r2SCAN+rVV10 predicts that a neutral Sb interstitial in LiMnSb [P4/nmm] (24-atom cell) (remark: doubtful: the moment doesn't fit the electron count, so bands are partly filled on this k-mesh) has a net spin magnetisation per cell of 0.542 μ_B and a maximum site-projected spin moment of 4.236 μ_B.

DFT (LDA) predicts that a neutral missing magnesium atom in Zn2MgS2Se [Cm, no. 8] (36-atom cell) (remark: doubtful: the moment doesn't fit the electron count, so bands are partly filled on this k-mesh) has a net spin magnetisation per cell of 1.465 μ_B and a maximum site-projected spin moment of 0.362 μ_B.

TASK gives a cerium-for-lanthanum substitution (4-fold site) in NbLa3O7 [Cmcm, no. 63] (1 in 12) (remark: doubtful: the moment doesn't fit the electron count, so bands are partly filled on this k-mesh) a net spin magnetisation per cell of 0.773 μ_B and a maximum site-projected spin moment of 0.876 μ_B.

DFT-PBEsol predicts that a tungsten-for-strontium substitution (5-fold site) in Sr5O4 [I4/m, no. 87] (1 in 20) (remark: doubtful: the moment doesn't fit the electron count, so bands are partly filled on this k-mesh) has a net spin magnetisation per cell of 1.63 μ_B and a maximum site-projected spin moment of 1.059 μ_B.

DFT-PBEsol predicts that a neutral missing silver atom in TaAgCl6 [R-3, no. 148] (32-atom cell) has a net spin magnetisation per cell of 0.997 μ_B and a maximum site-projected spin moment of 0.116 μ_B.

AM05 gives Fe substituting for Hg in Cu2HgSiS4 [Pmn21] (1 in 4) a net spin magnetisation per cell of 4 μ_B and a maximum site-projected spin moment of 3.260 μ_B.

PBEsol+SOC gives a neutral missing fluorine atom (site 1 of 2) in VLiF6 [C2/m, no. 12] (32-atom cell) a net spin magnetisation per cell of 0.995 μ_B, a maximum site-projected spin moment of 0.586 μ_B and a maximum on-site orbital magnetic moment (absolute value) of 0.040 μ_B.

SCAN+rVV10 predicts that a bismuth-for-lead substitution (7-fold site) in TiZr2Pb3O9 [Cm, no. 8] (1 in 9) (remark: doubtful: the moment doesn't fit the electron count, so bands are partly filled on this k-mesh) has a net spin magnetisation per cell of 0.775 μ_B and a maximum site-projected spin moment of 0.455 μ_B.

DFT-PBEsol gives a cadmium-for-vanadium substitution in scheelite scandium vanadate (1 in 4) a net spin magnetisation per cell of 1 μ_B and a maximum site-projected spin moment of 0.602 μ_B.

DFT-r2SCAN gives a cadmium-for-indium substitution in a sheet of InSbGeTe4 (1 in 4) (remark: doubtful) a net spin magnetisation per cell of 0.318 μ_B and a maximum site-projected spin moment of 0.019 μ_B.

vdW-DF2 predicts that Si substituting for P (next to 4 Al) in InGaAl2P4 [P2221] (1 in 16) (remark: doubtful) has a net spin magnetisation per cell of 0.217 μ_B and a maximum site-projected spin moment of 0.037 μ_B.

r2SCAN+rVV10 predicts that a copper-for-germanium substitution in germanium difluoride [P2_12_12_1, no. 19] (1 in 8) has a net spin magnetisation per cell of 1 μ_B and a maximum site-projected spin moment of 0.728 μ_B.

AM05 predicts that a zirconium-for-silver substitution in silver tetracyanoborate [P-43m, no. 215] (1 in 4) has a net spin magnetisation per cell of 0.999 μ_B and a maximum site-projected spin moment of 0.414 μ_B.

PBEsol+D3(BJ) predicts that Tl substituting for Cd in BeCd4Te5 [I-4] (1 in 12) (remark: doubtful: the moment doesn't fit the electron count, so bands are partly filled on this k-mesh) has a net spin magnetisation per cell of 0.682 μ_B and a maximum site-projected spin moment of 0.084 μ_B.

LMBJ gives a bismuth-for-magnesium substitution (site 2 of 2) in magnesium orthosilicate [P-3m1, no. 164] (1 in 12) a net spin magnetisation per cell of 1 μ_B and a maximum site-projected spin moment of 0.444 μ_B.

DFT-r2SCAN predicts that a germanium-for-bismuth substitution (14-fold site) in Bi4Sr8OF2 [I4/mmm, no. 139] (1 in 8) (remark: doubtful: the moment doesn't fit the electron count, so bands are partly filled on this k-mesh) has a net spin magnetisation per cell of 0.550 μ_B and a maximum site-projected spin moment of 0.200 μ_B.